{"formula": "one-layer MoS2 with 8.6 S atoms per nm² replaced by O", "case": "recoil ejection of MoO from the surface, E_kick = 18.8 eV away from the surface along its normal, on MoO as a whole incl. bridging ligands, single run, 3 Mo-S, 2 Mo-O and 2 O-Mo anchoring bonds, Mo 1.63 Å below the topmost atom, 1.40 nm² cell, 0 K", "xc": "r2SCAN molecular dynamics", "kinetic energy of the MoO along the normal (at 9.37 fs) [eV]": 15.92, "kinetic energy of the MoO along the normal (at 19.89 fs) [eV]": 12.37, "kinetic energy of the MoO along the normal (at 30.86 fs) [eV]": 11.33, "kinetic energy of the MoO along the normal (at 42.6 fs) [eV]": 10.38, "kinetic energy of the MoO along the normal (at 55.1 fs) [eV]": 8.50, "kinetic energy of the MoO along the normal (at 68.93 fs) [eV]": 6.23}